r2SCAN+rVV10 shifted to the HSE06 gap predicts that Rb2Pu2ZrS6 (space group #12) has a refractive index at 589 nm nearly normal to the ab plane of 2.14, a refractive index at 589 nm in a direction 23° from the a axis of 2.58 and a refractive index at 589 nm in a direction 23° from the b axis of 2.68.
r2SCAN+rVV10 predicts that Na4Ca2SnP4 (space group Cc) has an occupation n_5s per Sn atom of 1.2, a centroid of the occupied Sn 5s PDOS (E_VBM = 0) of -8.37 eV, an occupation n_5p per Sn atom of 2.5, an occupation n_3p per P atom of 4.5 and a centroid of the occupied P 3p PDOS (E_VBM = 0) of -1.48 eV.